Computed values

- Ti2ZnGa3 [No. 166]: DFT (PBEsol) resistivity–mean free path product in the basal plane 21.09 10⁻¹⁶ Ω m², ρ × λ parallel to the c axis 23.85 10⁻¹⁶ Ω m², ν_VRH 0.213, isotropic aggregate V_P 5.949 km/s, polycrystalline shear wave velocity 3.594 km/s, Debye characteristic temperature from elastic data 481.2 K